First-principles data

When the initial uptake of HfCl4 after the inhibitor pyridine (100 Pa; a layer with a one-molecule gap in each cell wherever it stays) on bare C54-TiSi2(001) versus amorphous SiO2 with 4.1 OH per nm² (precursor at 10 Pa) is calculated with transition-state theory on rev-vdW-DF2//r2SCAN+rVV10 (no better than guessing on published processes) (remark: this method missed its lab check on sticking probabilities; first steps on ideal surfaces, not a film's selectivity; one patch of a glass that a learned potential made; the limits are for a further step that takes 1 s or no time; the slab has a lower form; this approach missed its lab check on selectivity; uptake on TiSi2(001) is rough), the lower limit of log10 of the uptake rate on TiSi2(001) over that on SiO2 (150 °C) is -14.7, the lower limit of log10 of the uptake rate on TiSi2(001) over that on SiO2 (250 °C) is -14.9, the lower limit of log10 of the uptake rate on TiSi2(001) over that on SiO2 (350 °C) is -14.7, the upper limit of log10 of the uptake rate on TiSi2(001) over that on SiO2 (150 °C) is -2.4, the upper limit of log10 of the uptake rate on TiSi2(001) over that on SiO2 (250 °C) is -2.5 and the upper limit of log10 of the uptake rate on TiSi2(001) over that on SiO2 (350 °C) is -2.1.